Computed values

We ran r2SCAN on r2SCAN+rVV10 geometries on a surface O atom (bonded to H and 2 Al, and to Fe of the adsorbate; donating 2 H bonds to O; 0.1 Å above the adsorbate-free surface's top heavy atom) beside the adsorbed product of the step Fe(CO)5 → Fe(CO)4* + CO on hydroxylated α-Al2O3(0001) (15.3 bridging OH/nm²) (coverage = 0.73/nm2) (remark: the product may have lower forms) and found that its net Bader charge of the oxygen atom in the ground state is -1.45 e.
When an O atom (in C2H6GaO; bonded to C and Ga, and to Ga of the surface; accepting an H bond from O) of the adsorbed product of the step O-GaMe2* + N2O → O-GaMe(OMe)* + N2 (earlier: GaMe3 binds at O-H and loses Me as CH4) on hydroxylated β-Ga2O3(010) surface with 5.8 terminal and 5.8 bridging OH groups per nm² (coverage = 0.73/nm2) is calculated with r2SCAN on r2SCAN+rVV10 geometries (remark: the product may have lower forms), the net Bader charge of the oxygen atom in the ground state is -1.22 e, the Bader charge of O with the core hole (hole charge included) is -0.74 e and the core-hole-induced increase in the adsorbate's Bader electron count (overestimates CT) is 0.24.
When a surface O atom (bonded to 2 Zn, and to Mo of the adsorbate; 1.8 Å below the adsorbate-free surface's top heavy atom) beside intact adsorbed MoO2Cl2 on fluorinated wurtzite-phase ZnO(10-10) carrying 11.9 F/nm² (coverage = 0.75/nm2) is calculated with r2SCAN on r2SCAN+rVV10 geometries (remark: the surface is metastable, as it has a lower form; partly dissociated, with a bond stretched by over 18%; at best metastable, as a reacted form is lower; a bond of the surface opens), the net Bader charge of the oxygen atom in the ground state is -1.15 e and the Bader charge of O with the core hole (hole charge included) is -0.75 e.
We ran DFT (r2SCAN) on Lu on Hf's site next to S on O's site in monoclinic HfO2 (P21/c) (charge +1, on the O site with 3 Hf at 2.04 to 2.14 Å) and found that its Q_O (Bader, single atom at r = 1.8 Å from the defect centre) is -1.19 e, its net Bader charge of one oxygen atom located 2.3 Å from the center of the defect, for the lower-valued of 2 kinds of site there is -1.38 e, its q_Bader(O) for one atom 2.3 Å from the defect center (higher of 2 distinct values at this distance) is -1.31 e, its q_Bader(Hf) averaged over 2 atoms 2.6 Å from the defect center is 2.58 e, its Q_O (Bader, single atom at r = 2.9 Å from the defect centre) is -1.36 e and its q_Bader(O) at 3.2 Å from the defect centre (mean of 2 atoms, lower-valued of 2 distinct sets there) is -1.35 e.
When a surface O atom (bonded to 5 La; 3.3 Å below the adsorbate-free surface's top heavy atom) beside reacted XeF2 (split into Xe (with no bond to the surface) and 2 × F (on La)) on hydroxylated hexagonal La2O3(0001), with 10.0 OH per nm² (coverage 0.83 per nm²) is calculated with r2SCAN on r2SCAN+rVV10 geometries (remark: one of several forms of this termination; the surface is metastable, as it has a lower form; other products may be lower; a little less sure, as it converged slowly), the Bader charge of O with the core hole (hole charge included) is -0.85 e.
When a surface O atom (bonded to 3 Zr, and to Zn of the adsorbate; 1.9 Å below the adsorbate-free surface's top heavy atom) beside the adsorbed product of the step O-H* + ZnEt2 → O-ZnEt* + C2H6 on hydroxylated monoclinic ZrO2(-111), with 2.3 terminal OH, 2.3 bridging OH and 2.3 H2O per nm² (coverage 0.75 per nm²) is calculated with r2SCAN on r2SCAN+rVV10 geometries (remark: the product may have lower forms), the net Bader charge of the oxygen atom in the ground state is -1.34 e and the Bader charge of O with the core hole (hole charge included) is -0.83 e.
When the boron–potassium complex (B_{Si}–K_{i}) in α-quartz SiO2 (P3_221) (charge 0, atom: O with 1 B at 1.50 Å, 1 Si at 1.60 Å and 1 K at 2.47 Å, 1.5 Å from the defect) is calculated with DFT (r2SCAN), the net Bader charge on O in the ground state is -1.60 e and the change in O Bader charge relative to the perfect crystal is 0.02 e.
When an extra O atom in amorphous Ta39Al14N47 (in one cell, at the highest saddle of the easiest endless path, with nearby atoms Ta 2.01, Ta 2.04, Al 2.19 Å away) is calculated with DFT (r2SCAN) (remark: a learned potential made the glass), the QTAIM charge on O is -1.33 e, the partial atomic volume Ω_O (rough estimate) is 2.1 Å3 and the largest displacement of any host atom (here N) is 1.09 angstrom.
When an O atom (bonded to Ru; accepting an H bond from N; one of 2 alike) of intact adsorbed RuO4 on TiN(111) with a full NH adlayer extending the nitrogen sublattice (coverage = 1.08/nm2) is calculated with r2SCAN on r2SCAN+rVV10 geometries (remark: an idealized termination; a bond of the surface opens), the net Bader charge of the oxygen atom in the ground state is -0.75 e, the Bader charge of O with the core hole (hole charge included) is -0.59 e, the core-hole-induced increase in the adsorbate's Bader electron count (overestimates CT) is 0.95 and the initial-state O 1s CLS range over like atoms (max − min) is 0.14 eV.
When one O atom captured by the Mo monovacancy in MoSi2 (I4/mmm) (O in 3-fold Si coordination) is calculated with DFT (r2SCAN), the net Bader charge of oxygen is -1.71 e and the O Bader volume is 11.3 Å3.
When a surface O atom (bonded to 2 In, and to N of the adsorbate; 0.1 Å below the adsorbate-free surface's top heavy atom) beside reacted NF3 (split into NO (with O from the slab, on O) and 3 × F (on In)) on uncovered (111) face of In2O3 in its bixbyite form (coverage = 0.56/nm2) is calculated with r2SCAN on r2SCAN+rVV10 geometries (remark: other products may be lower; less sure, as electrons probably drifted into a level that the hole pulls down), the Bader charge of O with the core hole (hole charge included) is -0.53 e.
We ran r2SCAN on r2SCAN+rVV10 geometries on an O atom (in C11H10Co2O5; bonded to C; O-C 1.14 Å) of the adsorbed product of the step CCTBA → CO* + C11H10Co2O5* (CCTBA dissociates at its Co-C bond) on uncovered (111) face of copper (coverage = 1.14/nm2) (remark: the product may have lower forms) and found that its net Bader charge of the oxygen atom in the ground state is -1.13 e.